First-principles data

Crystal, Space group, System, Functional, Remark, Result
monoclinic HfO₂, P2₁/c, "complex of Al on the Hf site and Sn on the Hf site, charge -3, atom: Sn with 7 O at 2.17 to 2.71 Å, part of the defect", PBEsol ΔSCF on r2SCAN geometries, "such values missed their lab check, which had only other elements", Sn 3d core-level binding energy shift relative to substitutional Sn on the Hf site in charge state 0 -2.14 eV
α-quartz SiO2, P3221, "Sn on Si's site next to interstitial F, charge -1, atom: Sn with 4 O at 1.95 to 1.99 Å and 1 F at 1.99 Å, part of the defect", PBEsol ΔSCF on r2SCAN geometries, "such values missed their lab check, which had only other elements", Sn 3d core-level binding energy shift relative to substitutional Sn on the Si site in charge state 0 -1.65 eV